Task: estimate the PET-MAD-S 1.6 (machine-learned potential) result for VTaS5 (I4mm).
Answer: average volume per atom 31.6 Å³/atom